{"formula": "a-InGaZnO4 cooled at a rate of 270 × 10¹² K/s", "case": "In atom (bonded to 6 O; 3.88 Å from the defect) at an O vacancy holding two H (charge 0; as two H on metals; the missing O was bonded to 2 Ga and 1 Zn; nearest metals Zn at 1.8 Å, Ga at 2.0 Å, Ga at 2.2 Å, In at 3.6 Å and Zn at 3.7 Å)", "xc": "r2SCAN meta-GGA", "remark": "not checked against measurements; a learned potential made the glass; includes a lasting rearrangement of the glass; with the core hole its sign may differ", "initial-state In 1s binding-energy shift (relative to its element's mean in the defect-free film) [eV]": 0.00, "initial-state In 1s binding-energy shift (relative to the same atom without the defect) [eV]": 0.04}